Ni(PF₃)₄ on Al/Ni-terminated NiAl(110) in the presence of preadsorbed CH₃CH(CH₂)CH₃ (1.8 × 10¹⁴ cm⁻²) (1.64 nm² surface supercell) was studied in rev-vdW-DF2, where its d_max(Ni-P) within the adsorbate equals 2.10 angstrom and its r(F–P) within the adsorbate equals 1.58 angstrom.